Simulation summary

DFT (LDA) run on Ag3AsO3 [No. 161], (0001)-plane biaxial strain: +0.75% finished: conduction-band effective mass = 1.18 m0
DFT-HSE06 run on MgZn5S4Te2 [R3] finished: calculated bandgap = 2.44 eV